DFT results

SnTe<sub>3</sub> (P4/mmm, no. 123) by PBEsol => formation energy -0.11 eV per atom
gray As, uniaxial strain ε = -3% along [11-20] by LDA => lowest optical phonon at the zone centre (negative if imaginary) 141.6 cm⁻¹
ZnNiCu (Imma), on the lattice of MgNiCu by HSE06 => density of states within about 0.2 eV of the Fermi level 0.329 states/eV per atom
RbBiO2 (C2/c) by PBEsol (remark: doubtful) => mean lattice thermal conductivity at 300 K 1.697 W/(m K), mean lattice thermal conductivity at 300 K with a single isotope of each element 1.700 W/(m K)